Calculated properties

[Cd(NO₃)(H₂O)₅]+ (solvent: water), distorted pentagonal bipyramidal, singlet, ligand bound by 2 O; ligand, in any protonation state: nitrate; ωB97M-V/SMD//B3LYP-D4 with no outer waters; Wiberg bond index (WBI) for Cd–O(ligand): 0.07; smallest WBI between Cd and a coordinated water molecule: 0.09; maximum Cd–OH₂ Wiberg bond index: 0.11